Simulation summary

HSE06 fit to orders, Monte Carlo predicts that cubic GdRhTe (No. 216) (transition: either) has an ordering temperature by the fit to orders in HSE06 of 20 K.